rev-vdW-DF2 gives Rh–ring bond cleavage in adsorbed Rh(cyclo[CCHCHCHCH]) on Rh(111), giving Rh* and cyclo[CCHCHCHCH]* a Rh-C bond length in the transition state (breaking bond) of 3.44 Å, an abs(ν_imag) at the TS, rigid slab of 21 cm⁻¹, a q_Bader(ads) at the TS of -0.32 e and a ZPVE correction to the forward barrier height of -0.03 eV.